Computed values

Formula & Space group & Functional & Remark & Combined area of the spin-up and spin-down Fermi surfaces [Å⁻²] & Average Fermi velocity [×10⁵ m/s] & Density of states at the Fermi level [states/(eV atom)] \\
\hline
Lu2Ni2Al & Immm & r²SCAN & not checked against measurements & 22.6 & 5.23 & 0.516 \\